Compound & Space group & Case & Functional & Remark & Result \\
\hline
PtAu$_2$InBi & P3m1 & - & OFR2 & - & density of states within about 0.2 eV of the Fermi level 0.412 states/eV per atom \\
Mg$_2$ScWO$_6$ & R3 & - & r2SCAN & - & density of states within about 0.2 eV of the Fermi level 0.683 states/eV per atom \\
Sr$_2$Ni$_2$As$_2$N & C2/m & - & HSE06 & - & density of states within about 0.2 eV of the Fermi level 0.414 states/eV per atom \\
Zr$_2$CuAu$_3$ & P4mm & - & PBEsol & - & density of states within about 0.2 eV of the Fermi level 0.529 states/eV per atom \\
Sc$_5$Bi$_4$S & I4/mmm & - & BEEF-vdW & - & density of states within about 0.2 eV of the Fermi level 0.336 states/eV per atom \\
Pb$_3$C & Cmme & - & HISS & - & density of states within about 0.2 eV of the Fermi level 0.312 states/eV per atom \\
DyCu3B2 & P6/mmm & - & r2SCAN & doubtful & density of states within about 0.2 eV of the Fermi level 0.912 states/eV per atom \\
HfSn$_2$ & Cmcm & strained +1.5% in shear between [001] and [010] & r2SCAN & - & density of states within about 0.2 eV of the Fermi level 0.336 states/eV per atom; energy relative to the unstrained cell 0.837 meV/atom; shear stress 0.770 GPa \\